Computed values

Task: estimate the r2SCAN + spin-orbit coupling result for p-type conduction in HgC4N2H4Cl2 [C2/m, no. 12].
Answer: maximum PF/τ at room temperature 13 ×10¹⁰ W/(m K² s), maximum PF/τ at 600 K 35 ×10¹⁰ W/(m K² s) and maximum PF/τ at 900 K 48 ×10¹⁰ W/(m K² s)

Q: What does r²SCAN give for AlGaSe4Zn [I-4, no. 82] (at 300 K)?
A: The median mean free path of heat-carrying phonons is 120 nm, the median v_g of heat-carrying phonons is 2.3 km s⁻¹ and the median τ_ph (heat carriers) is 46 ps.

Task: estimate the r2SCAN+rVV10 result for ordered Mg0.8Cd0.2Te [P3m1, no. 156].
Answer: P_s 43.6 μC/cm2, ferroelectric switching barrier (upper bound) 98.0 meV per atom, polar double-well depth (upper bound) 98.0 meV per atom, ideal polarisation reversal field (upper limit) 26.4 MV/cm and energy of the nonpolar reference structure relative to the polar phase 98.0 meV per atom

Task: estimate the r²SCAN result for Na4GeO4 [P-1] (at 300 K).
Answer: cubic force at classical thermal amplitudes (% of harmonic) 19, percentage of the inverse lifetime of heat-carrying phonons due to four-phonon collisions 8 and percentage contribution of tunneling to thermal conductivity 16